freestanding ZrO₂ membrane with (001) faces and 4 cation layers, derived from the centrosymmetric Pbcn polymorph, clean slab, indexed to a 5.0 × 5.6 × 5.2 Å bulk cell
functional: r²SCAN+rVV10
remark: not checked against measurements; the Pbcn crystal isn't quite a minimum; the film left that phase as it relaxed, and what it became depends on the search
mean bond length in cation layer 1 (counted from the surface, mean of both faces): 2.056 Å
mean bond length in cation layer 2 (counted from the surface, mean of both faces): 2.088 Å

polar o-phase (Pca21) HfO₂ (111) film with 5 layers of metal ions and vacuum on both sides, polarization along c, per 45 Å² cell: 4 H₂O on each side, 1 H⁺ removed from the positive side and added to the negative side
functional: r²SCAN+rVV10
remark: not checked against measurements
mean bond length in cation layer 1 (counted from the polarization's positive face): 2.137 Å
mean bond length in cation layer 2 (counted from the polarization's positive face): 2.130 Å
mean bond length in cation layer 3 (counted from the polarization's positive face): 2.131 Å
mean bond length in cation layer 4 (counted from the polarization's positive face): 2.130 Å
mean bond length in cation layer 5 (counted from the polarization's positive face): 2.131 Å

unsupported ultrathin film of rutile-phase TiO₂ (P42/mnm) consisting of 6 cation planes parallel to (101), 2×1 in-plane cell, uptake of 2 HF per face per 50 Å²
functional: r²SCAN+rVV10
remark: not checked against measurements
mean bond length in cation layer 1 (counted from the surface, mean of both faces): 1.882 Å
mean bond length in cation layer 2 (counted from the surface, mean of both faces): 1.942 Å
mean bond length in cation layer 3 (counted from the surface, mean of both faces): 1.952 Å

a free-standing (001) film of 6 cation layers cut from antipolar orthorhombic (Pbca) Hf0.5Zr0.5O2, indexed on a 10.0 × 5.2 × 5.1 Å cell, Hf and Zr in alternate planes, at +3% biaxial strain, bare
functional: r²SCAN+rVV10
remark: not checked against measurements
mean bond length in cation layer 1 (counted from the surface, mean of both faces): 2.041 Å
mean bond length in cation layer 2 (counted from the surface, mean of both faces): 2.154 Å
mean bond length in cation layer 3 (counted from the surface, mean of both faces): 2.167 Å

a free-standing (100) film of 6 cation layers cut from θ (C2/m) Al2O3, indexed on a 11.8 × 2.9 × 5.6 Å cell, at -2% biaxial strain, bare
functional: r²SCAN+rVV10
remark: not checked against measurements
mean bond length in cation layer 1 (counted from the surface, mean of both faces): 1.824 Å
mean bond length in cation layer 2 (counted from the surface, mean of both faces): 1.836 Å
mean bond length in cation layer 3 (counted from the surface, mean of both faces): 1.839 Å

freestanding (110)-oriented film of rocksalt ZnO (Fm-3m, 7 cation layers thick), clean surface
functional: r²SCAN+rVV10
remark: not checked against measurements; it may have no barrier to the lower form; only metastable
mean bond length in cation layer 1 (counted from the surface, mean of both faces): 2.073 Å
mean bond length in cation layer 2 (counted from the surface, mean of both faces): 2.105 Å
mean bond length in cation layer 3 (counted from the surface, mean of both faces): 2.134 Å
mean bond length in cation layer 4 (counted from the surface, mean of both faces): 2.125 Å